{"formula": "Hf4TiN4", "sg": "I4/m, tetragonal", "case": "neutral vacant titanium site, in the titanium-rich limit", "xc": "r²SCAN", "E_f [eV]": 2.34}
{"formula": "m-hafnium(IV) oxide", "case": "niobium-aluminum pair (Nb_Hf–Al_Hf)", "xc": "HSE06", "magnetic moment (q = +1) [μB]": 1, "magnetic moment (q = 0) [μB]": 0, "magnetic moment (q = -1) [μB]": 1, "magnetic moment (q = -2) [μB]": 2}
{"formula": "BaGa2Ge2O8", "sg": "P21/c, monoclinic", "case": "magnesium substituting for gallium, atomic position 4e: 0.43, 0.08, 0.73", "xc": "r2SCAN with HSE06 band edges", "remark": "further charges may be stable", "emission FWHM at room temperature for electron capture in charge state 0 [eV]": 0.72}
{"formula": "cubic perovskite cesium strontium trifluoride", "case": "(100) slab, outermost layer half a plane of CsF, subsurface SrF2, from the bulk band edges", "xc": "HSE06", "ionisation energy [eV]": 8.21}
{"formula": "LiGaSi2O6 clinopyroxene", "sg": "C2/c, monoclinic", "case": "excess electron self-trapped as a small polaron", "xc": "r²SCAN", "remark": "The perfect crystal gains by a distortion that a defect or a carrier set off in another calculation, so it is probably unstable at 0 K, and these numbers are for the undistorted form", "polaron stabilization energy [eV]": 0.32, "E_c − E_t [eV]": 2.28, "strain energy of the distorted lattice [eV]": 1.96, "hopping barrier [eV]": 0.32}
{"formula": "Li2Cu2TeO6", "sg": "C2/m, monoclinic", "case": "(001) slab, outermost layer half a plane of Li, subsurface 2 O, pattern: 2 of 2 that end so", "xc": "r²SCAN", "outward relaxation of surface Li atoms relative to the slab center [Å]": -0.39}
{"formula": "monoclinic zirconium(IV) oxide", "case": "hydrogen-lanthanum pair (H_i–La_Zr)", "xc": "HSE06", "magnetic moment (q = +1) [μB]": 1, "magnetic moment (q = 0) [μB]": 0, "magnetic moment (q = -2) [μB]": 0}
{"formula": "La3AlO6", "sg": "Cmc21, orthorhombic", "case": "aluminum self-interstitial", "xc": "r2SCAN with HSE06 band edges", "remark": "further charges may be stable", "transition level (3+/+) above E_v [eV]": 4.18, "transition level (3+/+) below E_c [eV]": 1.62}